Calculated properties

PdPtTe2 [P21/m]
functional: r2SCAN+rVV10
remark: doubtful: it includes the strain energy of another functional's geometry
enthalpy of formation: -0.33 eV atom⁻¹